| Crystal | Space group | Case | Functional | Result |
|---|---|---|---|---|
| Ta2Si | I4/mcm | - | DFT (PBE) | density of states N(E) averaged over approximately EF ± 0.2 eV 0.557 states/eV per atom |
| fluorite-type Al₂Pt | - | neutral C interstitial defect, supercell of 24 atoms | DFT (PBEsol) | density of states N(E) averaged over approximately EF ± 0.4 eV 0.320 states/eV per atom |
| CuPt-ordered InP₀.₅As₀.₅ | R3m | (112̄0)-oriented surface, 8.4 Å slab | rSCAN | ionization energy 5.36 eV |
| C54 TiGe₂ | Fddd | (010)-oriented surface, 10.7 Å slab | optB88-vdW | density of states N(E) averaged over approximately EF ± 0.2 eV 0.519 states/eV per atom |